crystal	method	remark	log10 of the forward rate constant in s⁻¹ at 200 °C	log10 of the forward rate constant in s⁻¹ at 300 °C	log10 of the forward rate constant in s⁻¹ at 400 °C	log10 of the reverse rate constant in s⁻¹ at 300 °C, per site at unit coverages
the reaction Mo(N(CH3)2)2* → Mo(N(CH3)2)* + N(CH3)2* on Mo(110)	harmonic transition-state theory on r2SCAN+rVV10//rev-vdW-DF2	the same calculation in rev-vdW-DF2 missed its lab check on barriers	2.8	4.7	5.9	9.3
CHCO(a) → CH(a) + CO(a) on the rhodium (211) surface	harmonic transition-state theory on r2SCAN+rVV10//rev-vdW-DF2	the same calculation in rev-vdW-DF2 missed its lab check on barriers; the slab's lower magnetic state isn't used	5.5	6.9	8.0	-1.7